- gaseous Ni(CO)2(PF3)⁺, doublet, cation of: dicarbonyl(trifluorophosphine)nickel: ωB97X-D3(BJ) centre-to-ligand Ni–C distance 1.951 Å, Ni–P separation 2.265 Å, C–Ni–C interatomic angle 156 degrees, angle subtended at Ni by C and P 102 degrees